| formula | space group | case | functional | remark | result |
|---|---|---|---|---|---|
| ordered Hf0.5Zr0.5O2 | Pc | defect pair of Ga on the Hf site and a missing O atom, O site, 2 Hf + 1 Zr neighbours at a mean 2.11 Å, net moment 1 μB at charge 0 and 0 μB at charge -1 | DD-r2SCAN + one-dimensional multiphonon theory with HSE06 coupling | one charge is never the lowest (negative U); one vibration describes it poorly; such values missed their lab check badly, and real capture can be far faster | direct non-radiative multiphonon capture cross-section for electrons at 300 K, defect initially in charge state 0 2.1e-18 cm² |
| monoclinic ZrO2 | P21/c | interstitial N, net spin 1 μB at charge 0 and 0 μB at charge -1, in a metastable form at charge 0 | r2SCAN + one-dimensional multiphonon theory with HSE06 coupling | one charge is never the lowest (negative U); the host also self-traps holes; from an extrapolated curve; other routes probably dominate; near or past the s-wave limit, so it only shows fast capture; depends on where the coupling is taken; such values missed their lab check badly, and real capture can be far faster | direct nonradiative multiphonon hole capture cross section at T = 300 K, initial charge state -1 1.4e-14 cm² |
| A-type lanthanum(III) oxide | - | C on the La site, M_tot = 1 μ_B at q = -2, M_tot = 2 μ_B at q = -3, metastable state at q = -3 | HSE06 + one-dimensional multiphonon theory | it has rearranged away from the named sites; one charge is never the lowest (negative U); the same atoms are lower as another defect; such values missed their lab check badly, and real capture can be far faster | direct non-radiative multiphonon capture cross-section for electrons at 300 K, defect initially in charge state -2 2.7e-18 cm²; direct non-radiative multiphonon capture cross-section for electrons at 150 K, defect initially in charge state -2 7.9e-20 cm²; direct non-radiative multiphonon capture cross-section for electrons at 450 K, defect initially in charge state -2 1.4e-17 cm²; electron trapping coefficient at 300 K via direct multiphonon emission, trap charge state -2 prior to capture 3.1e-11 cm³/s; apparent activation energy for thermally activated electron capture, from σ_n(T) near 300 K, capture at charge -2 0.12 eV |
| α-quartz silicon dioxide | - | defect pair of S on the O site and Li in an interstitial position, M_tot = 0 μ_B at q = +1, M_tot = 1 μ_B at q = 0 | DD-r2SCAN + one-dimensional multiphonon theory with HSE06 coupling | one charge is never the lowest (negative U); the pair isn't bound at some charges; one vibration describes it poorly; from an extrapolated curve; other routes probably dominate; such values missed their lab check badly, and real capture can be far faster | direct non-radiative multiphonon capture cross-section for electrons at 300 K, defect initially in charge state +1 1.2e-18 cm² |
| wurtzite AlN | P63mc | Si on Al's site next to a vacancy of N, net spin 1 μB at charge -1 and 0 μB at charge -2, in a metastable form at charge -1 | r2SCAN + one-dimensional multiphonon theory with HSE06 coupling | one charge is never the lowest (negative U); such values missed their lab check badly, and real capture can be far faster | direct non-radiative multiphonon capture cross-section for electrons at 300 K, defect initially in charge state -1 2.8e-18 cm² |
| InGaZnO4 (IGZO) | P2/m | defect pair of a Ga antisite on the Zn site and a missing In atom, cation-ordered structure, In site coordinated by 6 O, average distance 2.19 Å, total magnetic moment 2 μB for q = 0 and 1 μB for q = -1 | HSE06 + one-dimensional multiphonon theory | one charge is never the lowest (negative U); the same atoms are lower as another defect; the carrier changes its orbital on the way; from an extrapolated curve; other routes probably dominate; such values missed their lab check badly, and real capture can be far faster | direct nonradiative multiphonon hole capture cross section at T = 300 K, initial charge state -1 5.5e-16 cm²; direct nonradiative multiphonon hole capture cross section at T = 150 K, initial charge state -1 8.4e-16 cm²; direct nonradiative multiphonon hole capture cross section at T = 450 K, initial charge state -1 4.2e-16 cm²; nonradiative hole capture coefficient at 300 K, direct multiphonon emission, for a centre initially in charge state -1 4.5e-09 cm³/s; local Arrhenius activation energy of the cross-section for capturing a hole at charge -1, near 300 K -0.02 eV |
| ferroelectric orthorhombic hafnium dioxide | - | W on the Hf site, M_tot = 3 μ_B at q = -1, M_tot = 2 μ_B at q = -2 | HSE06 + one-dimensional multiphonon theory | one charge is never the lowest (negative U); from an extrapolated curve; such values missed their lab check badly, and real capture can be far faster | direct non-radiative multiphonon capture cross-section for electrons at 300 K, defect initially in charge state -1 7e-17 cm²; direct non-radiative multiphonon capture cross-section for electrons at 150 K, defect initially in charge state -1 1.2e-17 cm²; direct non-radiative multiphonon capture cross-section for electrons at 450 K, defect initially in charge state -1 1.5e-16 cm²; electron trapping coefficient at 300 K via direct multiphonon emission, trap charge state -1 prior to capture 5.9e-10 cm³/s; apparent activation energy for thermally activated electron capture, from σ_n(T) near 300 K, capture at charge -1 0.06 eV |
| zircon-type ZrSiO4 | - | missing Zr atom, M_tot = 2 μ_B at q = +2, M_tot = 1 μ_B at q = +1 | HISS + one-dimensional multiphonon theory with HSE06 coupling | a real capture probably passes through an excited state; depends on where the coupling is taken; such values missed their lab check badly, and real capture can be far faster | direct nonradiative multiphonon hole capture cross section at T = 300 K, initial charge state +1 3.2e-18 cm² |
| c-boron nitride | - | Ni on the B site, M_tot = 2 μ_B at q = -1, M_tot = 1 μ_B at q = -2 | r2SCAN + one-dimensional multiphonon theory with HSE06 coupling | such values missed their lab check badly, and real capture can be far faster | direct non-radiative multiphonon capture cross-section for electrons at 300 K, defect initially in charge state -1 1.3e-17 cm² |
| sinoite (disilicon dinitride oxide) | - | Cr on the Si site, M_tot = 1 μ_B at q = +1, M_tot = 2 μ_B at q = 0 | r2SCAN + one-dimensional multiphonon theory with HSE06 coupling | such values missed their lab check badly, and real capture can be far faster | direct nonradiative multiphonon hole capture cross section at T = 300 K, initial charge state 0 1.9e-16 cm² |
| argutite (germanium oxide) | - | Mo on the Ge site, M_tot = 2 μ_B at q = 0, M_tot = 3 μ_B at q = -1 | DD-r2SCAN + one-dimensional multiphonon theory with HSE06 coupling | other routes probably dominate; such values missed their lab check badly, and real capture can be far faster | direct non-radiative multiphonon capture cross-section for electrons at 300 K, defect initially in charge state 0 1.1e-22 cm² |
| alpha-aluminium oxide | - | C on the O site, M_tot = 0 μ_B at q = +2, M_tot = 1 μ_B at q = +1 | DD-r2SCAN + one-dimensional multiphonon theory with HSE06 coupling | it has rearranged away from the named sites; a lower electronic state was found; one charge is never the lowest (negative U); depends on where the coupling is taken; such values missed their lab check badly, and real capture can be far faster | direct nonradiative multiphonon hole capture cross section at T = 300 K, initial charge state +1 1.5e-23 cm² |
| Si (silicon) | - | defect pair of a substitutional Ga atom and a substitutional In atom, M_tot = 0 μ_B at q = 0, M_tot = 1 μ_B at q = -1 | DD-r2SCAN + one-dimensional multiphonon theory with HSE06 coupling | from an extrapolated curve; such values missed their lab check badly, and real capture can be far faster | direct non-radiative multiphonon capture cross-section for electrons at 300 K, defect initially in charge state 0 2e-17 cm² |
| beta-Si3N4 | P63/m | Mg on Si's site next to Ti on Si's site, net spin 0 μB at charge -2 and 1 μB at charge -3 | HSE06 + one-dimensional multiphonon theory | the pair isn't bound at some charges; the repulsion is overstated; such values missed their lab check badly, and real capture can be far faster | direct non-radiative multiphonon capture cross-section for electrons at 300 K, defect initially in charge state -2 8.6e-20 cm²; direct non-radiative multiphonon capture cross-section for electrons at 150 K, defect initially in charge state -2 2.8e-21 cm²; direct non-radiative multiphonon capture cross-section for electrons at 450 K, defect initially in charge state -2 4.1e-19 cm²; electron trapping coefficient at 300 K via direct multiphonon emission, trap charge state -2 prior to capture 1.2e-12 cm³/s; apparent activation energy for thermally activated electron capture, from σ_n(T) near 300 K, capture at charge -2 0.11 eV |
| 4H-silicon carbide | - | defect pair of Ge on the Si site and a missing C atom, hk configuration, Si(h) and C(k) sites, total magnetic moment 1 μ_B for q = -1 and 0 μ_B for q = -2 | DD-r2SCAN + one-dimensional multiphonon theory with HSE06 coupling | depends on where the coupling is taken; such values missed their lab check badly, and real capture can be far faster | direct non-radiative multiphonon capture cross-section for electrons at 300 K, defect initially in charge state -1 1e-18 cm² |
| β-gallia | - | defect pair of a missing Ga atom and H in an interstitial position, Ga site in a shell of 4 O, mean radius 1.84 Å, charge states -1 and -2 with net moments of 1 μB and 0 μB respectively, the -1 state being metastable | DD-r2SCAN + one-dimensional multiphonon theory with HSE06 coupling | the host also self-traps holes; from an extrapolated curve; such values missed their lab check badly, and real capture can be far faster | direct nonradiative multiphonon hole capture cross section at T = 300 K, initial charge state -2 6.7e-16 cm² |
| antiferrodistortive strontium titanium oxide | - | Tc on the Ti site, M_tot = 3 μ_B at q = 0, M_tot = 2 μ_B at q = -1 | HISS + one-dimensional multiphonon theory with HSE06 coupling | depends on the cell's size; may include a distortion of the host itself; such values missed their lab check badly, and real capture can be far faster | direct non-radiative multiphonon capture cross-section for electrons at 300 K, defect initially in charge state 0 6e-16 cm² |
| rutile (titania) | - | Mo on the Ti site, M_tot = 1 μ_B at q = +1, M_tot = 2 μ_B at q = 0 | DD-r2SCAN + one-dimensional multiphonon theory with HSE06 coupling | depends on the cell's size; the host also self-traps holes; depends on where the coupling is taken; such values missed their lab check badly, and real capture can be far faster | direct nonradiative multiphonon hole capture cross section at T = 300 K, initial charge state 0 1e-22 cm² |
| C | Fd-3m | vacancy of C next to interstitial H, net spin 2 μB at charge -1 and 1 μB at charge -2 | HSE06 + one-dimensional multiphonon theory | from an extrapolated curve; other routes probably dominate; such values missed their lab check badly, and real capture can be far faster | direct non-radiative multiphonon capture cross-section for electrons at 300 K, defect initially in charge state -1 8.9e-23 cm²; direct non-radiative multiphonon capture cross-section for electrons at 150 K, defect initially in charge state -1 7.7e-24 cm²; direct non-radiative multiphonon capture cross-section for electrons at 450 K, defect initially in charge state -1 4e-22 cm²; electron trapping coefficient at 300 K via direct multiphonon emission, trap charge state -1 prior to capture 1.5e-15 cm³/s; apparent activation energy for thermally activated electron capture, from σ_n(T) near 300 K, capture at charge -1 0.09 eV |
| zincblende Si0.5Ge0.5 | - | defect pair of B on the Si site and a missing Si atom, ordered compound, not a random alloy, M_tot(q = +1) = 0 μB, M_tot(q = 0) = 1 μB | HSE06 + one-dimensional multiphonon theory | the same atoms are lower as another defect; the carrier changes its orbital on the way; such values missed their lab check badly, and real capture can be far faster | direct nonradiative multiphonon hole capture cross section at T = 300 K, initial charge state 0 3.3e-14 cm²; direct nonradiative multiphonon hole capture cross section at T = 150 K, initial charge state 0 6.3e-14 cm²; direct nonradiative multiphonon hole capture cross section at T = 450 K, initial charge state 0 2.3e-14 cm²; nonradiative hole capture coefficient at 300 K, direct multiphonon emission, for a centre initially in charge state 0 5.8e-07 cm³/s; local Arrhenius activation energy of the cross-section for capturing a hole at charge 0, near 300 K -0.02 eV |
| InP (indium(III) phosphide) | - | Nb on the In site, M_tot = 0 μ_B at q = +2, M_tot = 1 μ_B at q = +1 | HISS + one-dimensional multiphonon theory with HSE06 coupling | other routes probably dominate; such values missed their lab check badly, and real capture can be far faster | direct nonradiative multiphonon hole capture cross section at T = 300 K, initial charge state +1 6.1e-20 cm² |
| GaAs (gallium(III) arsenide) | - | Zr on the Ga site, M_tot = 0 μ_B at q = +1, M_tot = 1 μ_B at q = 0 | DD-r2SCAN + one-dimensional multiphonon theory with HSE06 coupling | other routes probably dominate; depends on where the coupling is taken; such values missed their lab check badly, and real capture can be far faster | direct non-radiative multiphonon capture cross-section for electrons at 300 K, defect initially in charge state +1 2.6e-22 cm² |
| cubic Y2O3 | Ia-3 | N on O's site, net spin 1 μB at charge +4 and 2 μB at charge +3, in a metastable form at charge +3 | HSE06 + one-dimensional multiphonon theory | it has rearranged away from the named sites; one charge is never the lowest (negative U); a lower electronic state was found; from an extrapolated curve; other routes probably dominate; such values missed their lab check badly, and real capture can be far faster | direct non-radiative multiphonon capture cross-section for electrons at 300 K, defect initially in charge state +4 1.6e-19 cm²; direct non-radiative multiphonon capture cross-section for electrons at 150 K, defect initially in charge state +4 1.2e-20 cm²; direct non-radiative multiphonon capture cross-section for electrons at 450 K, defect initially in charge state +4 2.3e-18 cm²; electron trapping coefficient at 300 K via direct multiphonon emission, trap charge state +4 prior to capture 2.6e-12 cm³/s; apparent activation energy for thermally activated electron capture, from σ_n(T) near 300 K, capture at charge +4 0.15 eV |
| rhombohedral lanthanum aluminum oxide | R-3c | missing La atom, M_tot = 1 μ_B at q = -2, M_tot = 0 μ_B at q = -3 | r2SCAN + one-dimensional multiphonon theory with HSE06 coupling | depends on the cell's size; near or past the s-wave limit, so it only shows fast capture; such values missed their lab check badly, and real capture can be far faster | direct nonradiative multiphonon hole capture cross section at T = 300 K, initial charge state -3 2.6e-14 cm² |